Simulation summary

Formula & Case & Theory & Remark & Result \\
\hline
reaction MoHCp2* → MoCp2* + H* on Si-terminated tetragonal MoSi2(112) & - & harmonic transition-state theory on r2SCAN+rVV10//rev-vdW-DF2 & the same calculation in rev-vdW-DF2 missed its lab check on barriers & log10(k$_1$/s⁻¹), forward step, T = 200 °C 10.4; log10(k$_1$/s⁻¹), forward step, T = 300 °C 11.0; log10(k$_1$/s⁻¹), forward step, T = 400 °C 11.4; log10 of the reverse rate constant in s⁻¹ at 300 °C, per site at unit coverages 6.4 \\
reaction Ru(cyclo[C(CHCH3)CHCHCHCH])(dmpd)* → Ru(dmpd)* + cyclo[C(CHCH3)CHCHCHCH]* on Ru(10-11) & dmpd: 2,4-dimethylpentadienyl & harmonic transition-state theory on RPBE//rev-vdW-DF2 & close to its periodic image, so may depend on the cell's size; the barrier may be too low, as DFT didn't follow the whole path; the saddle is mainly another motion than the bond's breaking & log10(k$_1$/s⁻¹), forward step, T = 200 °C 9.2; log10(k$_1$/s⁻¹), forward step, T = 300 °C 9.8; log10(k$_1$/s⁻¹), forward step, T = 400 °C 10.2 \\
reaction CH$_3$C(C)C(CH)CH$_3$* → CH$_3$C(C)CCH$_3$* + CH* on Ru/Si-terminated CsCl-type RuSi(110) & - & harmonic transition-state theory on rev-vdW-DF2 & this method missed its lab check on barriers & log10(k$_1$/s⁻¹), forward step, T = 200 °C 0.0; log10(k$_1$/s⁻¹), forward step, T = 300 °C 2.4; log10(k$_1$/s⁻¹), forward step, T = 400 °C 4.1; log10 of the reverse rate constant in s⁻¹ at 300 °C, per site at unit coverages 5.1 \\
HCO* → CH* + O* on Si-precovered Co/Si-terminated CoSi(100) (13.7 Si/nm²) & simulation cell of 1.17 nm² in the surface plane & harmonic transition-state theory on rev-vdW-DF2 & this method missed its lab check on clean surfaces' barriers; the surface itself rearranges; the barrier may be far too high, as the path may not begin at the reactant's lowest pose & log10(k$_1$/s⁻¹), forward step, T = 200 °C -1.4; log10(k$_1$/s⁻¹), forward step, T = 300 °C 1.2; log10(k$_1$/s⁻¹), forward step, T = 400 °C 3.0 \\
N$_2$H$_4$* + I* → NH$_2$NH* + HI* on Mo(321) & - & harmonic transition-state theory on rev-vdW-DF2 & this method missed its lab check on barriers & log10 of the forward rate coefficient in s⁻¹ per surface site at 200 °C, for unit coverages of the reactants -3.9; log10 of the forward rate coefficient in s⁻¹ per surface site at 300 °C, for unit coverages of the reactants -1.0; log10 of the forward rate coefficient in s⁻¹ per surface site at 400 °C, for unit coverages of the reactants 1.1; log10 of the reverse rate constant in s⁻¹ at 300 °C, per site at unit coverages 9.6 \\
Mo(NH$_3$)Br$_2$* → Mo(HBr)(NH$_2$)Br* on the Mo/N-terminated β-Mo$_2$N(001) surface & - & harmonic transition-state theory on rev-vdW-DF2 & this method missed its lab check on barriers & log10(k$_1$/s⁻¹), forward step, T = 200 °C -4.3; log10(k$_1$/s⁻¹), forward step, T = 300 °C -1.3; log10(k$_1$/s⁻¹), forward step, T = 400 °C 0.8; log10 of the reverse rate coefficient in s⁻¹ at 300 °C 9.7 \\
dissociation of adsorbed TiH(CH$_3$)Cl$_2$ into Ti(CH$_3$)Cl$_2$* and H* on Al-terminated Al$_3$Ti(110) & - & harmonic transition-state theory on rev-vdW-DF2 & this method missed its lab check on barriers & log10(k$_1$/s⁻¹), forward step, T = 200 °C 5.7; log10(k$_1$/s⁻¹), forward step, T = 300 °C 7.1; log10(k$_1$/s⁻¹), forward step, T = 400 °C 8.2; log10 of the reverse rate constant in s⁻¹ at 300 °C, per site at unit coverages 10.2 \\
surface reaction NH$_2$* + O* → NH* + OH* on the Si-terminated NiSi$_2$(111) surface & - & harmonic transition-state theory on RPBE//rev-vdW-DF2 & - & log10 of the forward rate coefficient in s⁻¹ per surface site at 200 °C, for unit coverages of the reactants 7.2; log10 of the forward rate coefficient in s⁻¹ per surface site at 300 °C, for unit coverages of the reactants 7.9; log10 of the forward rate coefficient in s⁻¹ per surface site at 400 °C, for unit coverages of the reactants 8.3; log10 of the reverse rate constant in s⁻¹ at 300 °C, per site at unit coverages 11.0 \\
reaction TiCpCl3* + H* → TiCl3* + CpH* on Si-terminated C49-TiSi2(021) (axes a < c < b) & - & harmonic transition-state theory on optB88-vdW//rev-vdW-DF2 & the same calculation in rev-vdW-DF2 missed its lab check on barriers; only an estimate, as no saddle converged & log10 of the forward rate coefficient in s⁻¹ per surface site at 200 °C, for unit coverages of the reactants -1.0; log10 of the forward rate coefficient in s⁻¹ per surface site at 300 °C, for unit coverages of the reactants 1.5; log10 of the forward rate coefficient in s⁻¹ per surface site at 400 °C, for unit coverages of the reactants 3.2 \\
dissociation of Zn(acac)* into Zn* and acac* on Ir(111) & acac: acetylacetonate & harmonic transition-state theory on r2SCAN+rVV10//rev-vdW-DF2 & the same calculation in rev-vdW-DF2 missed its lab check on barriers & log10(k$_1$/s⁻¹), forward step, T = 200 °C 5.6; log10(k$_1$/s⁻¹), forward step, T = 300 °C 7.1; log10(k$_1$/s⁻¹), forward step, T = 400 °C 8.1; log10 of the reverse rate constant in s⁻¹ at 300 °C, per site at unit coverages 10.1 \\
loss of one H atom from adsorbed BHCl to the Rh(111) surface, leaving BCl* and H* & - & harmonic transition-state theory on r2SCAN+rVV10//rev-vdW-DF2 & the same calculation in rev-vdW-DF2 missed its lab check on barriers; the saddle is mainly another motion than the bond's breaking; the slab's lower magnetic state isn't used & log10(k$_1$/s⁻¹), forward step, T = 200 °C 12.7; log10(k$_1$/s⁻¹), forward step, T = 300 °C 12.8; log10(k$_1$/s⁻¹), forward step, T = 400 °C 12.8; log10 of the reverse rate constant in s⁻¹ at 300 °C, per site at unit coverages 3.8 \\
cyclo[CH$_2$CH$_2$CH$_2$CH$_2$CHCH]* → cyclo[CH$_2$CH$_2$CH$_2$CHCHCH]* + H* on Co(0001) & - & harmonic transition-state theory on r2SCAN+rVV10//rev-vdW-DF2 & the same calculation in rev-vdW-DF2 missed its lab check on barriers & log10(k$_1$/s⁻¹), forward step, T = 200 °C 9.9; log10(k$_1$/s⁻¹), forward step, T = 300 °C 10.5; log10(k$_1$/s⁻¹), forward step, T = 400 °C 10.9; log10 of the reverse rate constant in s⁻¹ at 300 °C, per site at unit coverages 8.3; log10 of the reactive sticking coefficient at 300 °C 0.0 \\
dissociation of adsorbed CH$_2$C(CH$_2$)C(CH$_2$)CH$_2$ into CH$_2$C(CH)C(CH$_2$)CH$_2$* and H* on Al-terminated RuAl(100) & - & harmonic transition-state theory on r2SCAN+rVV10//rev-vdW-DF2 & the same calculation in rev-vdW-DF2 missed its lab check on barriers & log10(k$_1$/s⁻¹), forward step, T = 200 °C -5.7; log10(k$_1$/s⁻¹), forward step, T = 300 °C -2.5; log10(k$_1$/s⁻¹), forward step, T = 400 °C -0.2; log10 of the reverse rate constant in s⁻¹ at 300 °C, per site at unit coverages 10.1 \\
ligand dissociation step CpAl(N(CH$_3$)$_2$) → Al(N(CH$_3$)$_2$) + Cp on CoAl(110) (Al/Co-terminated, all species adsorbed) & - & harmonic transition-state theory on r2SCAN+rVV10//rev-vdW-DF2 & the same calculation in rev-vdW-DF2 missed its lab check on barriers; the slab's lower magnetic state isn't used & log10(k$_1$/s⁻¹), forward step, T = 200 °C 7.7; log10(k$_1$/s⁻¹), forward step, T = 300 °C 8.8; log10(k$_1$/s⁻¹), forward step, T = 400 °C 9.5; log10 of the reverse rate constant in s⁻¹ at 300 °C, per site at unit coverages 9.2 \\
bond cleavage in SiHN(CH$_3$)$_2$* to yield N(CH$_3$)$_2$* and SiH* on the Si-terminated TiSi(210) slab (bulk cell with b < c < a) & - & harmonic transition-state theory on rev-vdW-DF2 & this method missed its lab check on barriers & log10(k$_1$/s⁻¹), forward step, T = 200 °C 4.2; log10(k$_1$/s⁻¹), forward step, T = 300 °C 5.9; log10(k$_1$/s⁻¹), forward step, T = 400 °C 7.1; log10 of the reverse rate constant in s⁻¹ at 300 °C, per site at unit coverages 10.3 \\
the reaction Al(CH3)2BrCl* → Al(CH3)BrCl* + CH3* on Al-terminated γ-TiAl(110) & - & harmonic transition-state theory on r2SCAN+rVV10//rev-vdW-DF2 & the same calculation in rev-vdW-DF2 missed its lab check on barriers; a lower path, on which other bonds change too, may exist; the slab's lower magnetic state isn't used & log10(k$_1$/s⁻¹), forward step, T = 200 °C 0.5; log10(k$_1$/s⁻¹), forward step, T = 300 °C 2.6; log10(k$_1$/s⁻¹), forward step, T = 400 °C 4.1; log10 of the reverse rate constant in s⁻¹ at 300 °C, per site at unit coverages -0.1 \\
the reaction Ta(CH3)2Cl* → Ta(CH3)Cl* + CH3* on Si-terminated TaSi2(10-12) & - & harmonic transition-state theory on RPBE//rev-vdW-DF2 & the surface itself rearranges & log10(k$_1$/s⁻¹), forward step, T = 200 °C 8.1; log10(k$_1$/s⁻¹), forward step, T = 300 °C 8.9; log10(k$_1$/s⁻¹), forward step, T = 400 °C 9.5 \\
Hf(HCl)(NH$_2$)Cl$_3$* → Hf(NH$_2$)Cl$_3$* + HCl* on Hf/N-terminated HfN(100) & - & harmonic transition-state theory on RPBE//rev-vdW-DF2 & the program warned about an electronic state; freeing the products takes more than this barrier; a reactant or product has no intact minimum & log10(k$_1$/s⁻¹), forward step, T = 200 °C 12.1; log10(k$_1$/s⁻¹), forward step, T = 300 °C 12.2; log10(k$_1$/s⁻¹), forward step, T = 400 °C 12.2 \\
reaction Al(N(CH3)2)2(Cp)* → Al(N(CH3)2)2* + (Cp)* on Al-terminated θ-CuAl2(001) & - & harmonic transition-state theory on RPBE//rev-vdW-DF2 & - & log10(k$_1$/s⁻¹), forward step, T = 200 °C 4.6; log10(k$_1$/s⁻¹), forward step, T = 300 °C 6.0; log10(k$_1$/s⁻¹), forward step, T = 400 °C 7.0; log10 of the reverse rate constant in s⁻¹ at 300 °C, per site at unit coverages 3.5; log10 of the reactive sticking coefficient at 300 °C -6.5 \\
reaction AlH3(N(CH3)3)* → AlH3* + N(CH3)3* on Al/Ni-terminated NiAl(110) precovered with 2.4 acac per nm² & 1.64 nm² cell, acac: acetylacetonate & harmonic transition-state theory on r2SCAN+rVV10//rev-vdW-DF2 & the same calculation in rev-vdW-DF2 missed its lab check on clean surfaces' barriers; may be too fast, as any rise to the separated fragments isn't counted & log10(k$_1$/s⁻¹), forward step, T = 200 °C 7.8; log10(k$_1$/s⁻¹), forward step, T = 300 °C 8.8; log10(k$_1$/s⁻¹), forward step, T = 400 °C 9.5; log10(reaction probability per collision from the gas) at 300 °C, site blocking by the layer ignored 0.0 \\
the reaction CH3OH* → CH2OH* + H* on Al/Sc-terminated Al3Sc(111) & - & harmonic transition-state theory on r2SCAN+rVV10//rev-vdW-DF2 & the same calculation in rev-vdW-DF2 missed its lab check on barriers & log10(k$_1$/s⁻¹), forward step, T = 200 °C -2.8; log10(k$_1$/s⁻¹), forward step, T = 300 °C -0.2; log10(k$_1$/s⁻¹), forward step, T = 400 °C 1.7; log10 of the reverse rate constant in s⁻¹ at 300 °C, per site at unit coverages 0.6; log10 of the reactive sticking coefficient at 300 °C -7.7 \\
the reaction W(C6H6)* → W* + C6H6* on Si-terminated tetragonal WSi2(112) & - & harmonic transition-state theory on optB88-vdW//rev-vdW-DF2 & the same calculation in rev-vdW-DF2 missed its lab check on barriers; only an estimate, as no saddle converged & log10(k$_1$/s⁻¹), forward step, T = 200 °C -7.6; log10(k$_1$/s⁻¹), forward step, T = 300 °C -3.8; log10(k$_1$/s⁻¹), forward step, T = 400 °C -1.1; log10 of the reverse rate constant in s⁻¹ at 300 °C, per site at unit coverages 10.4 \\
dissociation of adsorbed Co(CO)$_3$(NO) into adsorbed Co(CO)$_3$ and NO on the Si-terminated CoSi$_2$(111) surface & - & harmonic transition-state theory on optB88-vdW//rev-vdW-DF2 & the same calculation in rev-vdW-DF2 missed its lab check on barriers; the path may rise further; only an estimate, as no saddle converged & log10(k$_1$/s⁻¹), forward step, T = 200 °C 7.1; log10(k$_1$/s⁻¹), forward step, T = 300 °C 7.9; log10(k$_1$/s⁻¹), forward step, T = 400 °C 8.5; log10 of the reverse rate constant in s⁻¹ at 300 °C, per site at unit coverages -1.7; log10 of the reactive sticking coefficient at 300 °C -4.7 \\
reaction TiCp(NH)* → TiCpN* + H* on N/Ti-terminated TiN(100) & - & harmonic transition-state theory on rev-vdW-DF2 & this method missed its lab check on barriers; the barrier may be too low, as DFT didn't follow the whole path & log10(k$_1$/s⁻¹), forward step, T = 200 °C 2.5; log10(k$_1$/s⁻¹), forward step, T = 300 °C 4.2; log10(k$_1$/s⁻¹), forward step, T = 400 °C 5.5; log10 of the reverse rate constant in s⁻¹ at 300 °C, per site at unit coverages 12.6 \\